DFT results

Within HSE06 hybrid DFT, Hf on Zr's site next to Ta on Zr's site in monoclinic ZrO2 in P21/c (charge 0, spin 1/2, about C1 symmetry, nucleus: Ta with 7 O at 2.01 to 2.24 Å, part of the defect and with the most spin) (remark: transition-metal guests' couplings missed their lab check; much of the isotropic part may be the PAW potential's error; the PAW potential made test molecules' isotropic parts too large; the orbital term is left out, and may be large; the isotropic part lacks core polarization; in a test radical the isotropic part was over 25% off the all-electron value) is found to have an isotropic hyperfine coupling constant of ¹⁸¹Ta of -443 MHz.